SrScO (P2/c) was studied in r²SCAN, where its mass density equals 3.07 g/cc, its energy above the convex hull of competing phases equals 47 meV atom⁻¹, its cohesive energy of the solid equals 4.98 eV per atom and its DOS at E<sub>F</sub> equals 0.37 per eV per atom.